Computed values

HfZrO4 (Pc), Si on Hf's site, polar orthorhombic phase, Hf and Zr in alternate (001) planes, charge -1, spin 1/2, about C1 symmetry, nucleus: Zr with 7 O at 2.09 to 2.29 Å, 3.34 Å from the atom with the most spin by r²SCAN on HSE06 geometries => C_Q(⁹¹Zr) 19.5 MHz, Voronoi atomic spin population ρ 0.005 electrons
CH3CH2CH3* → CH3CH2CH2* + H* on Si-terminated HfSi(210) (b < c < a) by optB88-vdW//rev-vdW-DF2 (remark: not checked against measurements) => reaction energy relative to isolated adsorbed species, without coadsorbate interactions 0.64 eV
polar orthorhombic (Pca21) Hf0.5Zr0.5O2, (111)-oriented film at +2% epitaxial strain, biaxial, one Hf16Zr16O64 special quasirandom structure, uniform switching through the t-phase by LDA (remark: the same calculation in r2SCAN+rVV10 missed its lab check; real films switch at far lower fields) => intrinsic E_c from the steepest slope of the path (forward) 11.6 MV/cm, intrinsic coercive field from max. dE/dP along the path, backward switching 10.8 MV/cm
a-InGaZnO4 (6.9 OH/nm²), C atom (in C4H10Al; bonded to 2 H, C and Al; C-C 1.54 Å, C-Al 2.01 Å) of reacted AlEt3 (split into C4H10Al (on O) and C2H5 (on Ga)), adsorption density 0.86 nm⁻² by HSE06 ΔSCF on r²SCAN+rVV10 geometries (remark: not checked against measurements; one small patch, and a learned potential made the glass; the surface is metastable, as it has a lower form; other products may be lower) => C 1s CLS (ref. C bonded to 2 H, C and Al in AlEt3 gas) -0.92 eV
the aqueous reaction H2O + SiHBr(SiH3)2 → HBr + SiH(OH)(SiH3)2, undissociated molecules at 1 mol/L in pure water, no explicit solvent by LC-ωPBE-D3(BJ)/SMD//B3LYP-D4 (remark: checked against only a few measurements) => Gibbs free energy of reaction at 25 °C 21.7 kJ mol⁻¹
naldrettite (Pd2Sb), r2SCAN-optimized geometry with lattice parameters a < c < b by HSE06 => Sharvin conductance per unit area through the (001) plane 0.241 ×10¹⁵ S/m², Sharvin conductance per unit area through the (100) plane 0.269 ×10¹⁵ S/m², Sharvin conductance per unit area through the (010) plane 0.246 ×10¹⁵ S/m², Sharvin conductance per unit area through the (110) plane 0.269 ×10¹⁵ S/m², Sharvin conductance per unit area through the (101) plane 0.263 ×10¹⁵ S/m², Sharvin conductance per unit area through the (011) plane 0.244 ×10¹⁵ S/m²
gaseous ZrCp, name: (cyclopentadienyl)zirconium by binary-encounter-Bethe (BEB) theory on Hartree-Fock orbitals with an ωB97M-V threshold (remark: not checked against measurements; Hartree-Fock's electronic state may differ from DFT's; a ground state's spin is unsure) => maximum total electron-impact ionization cross section 17.6 Å², electron energy at which the ionization cross section peaks 62 eV
θ-aluminum oxide (C2/m), v_O-F_O, at the global minimum of its migration energy profile by HSE06 (remark: not checked against measurements) => relaxation volume ΔV_rel of the +1 charge state, Fermi energy at the valence band edge -0.6 Å^3, relaxation volume at charge +1, Fermi level at the bottom of the conduction band 6.7 Å^3